We ran r2SCAN ΔSCF on r2SCAN+rVV10 geometries on a surface Co atom (bonded to 9 Co, and to Br of the adsorbate; level with the adsorbate-free surface's top heavy atom; one of 6 alike) beside intact adsorbed HfBr4 on pristine Co(0001) (surface concentration Γ = 1.19 nm⁻²) (remark: its lab check passed, but had no case like this; about the mean of a spin-split line) and found that its Co 2p3/2 BE shift from the substrate signal is -0.17 eV, its Co 2p3/2 core-level shift excluding final-state screening, relative to the same line of the substrate is -0.18 eV and its ΔBE_final(Co 2p3/2) vs. substrate peak is 0.01 eV.